First-principles data

When gaseous Mg(SiMe3)2 (name: bis(trimethylsilyl)magnesium) is calculated with ωB97M-V without VV10//ωB97X-D3(BJ) (remark: not checked against measurements), the static electronic polarizability (αxx + αyy + αzz)/3 is 27.1 Å³.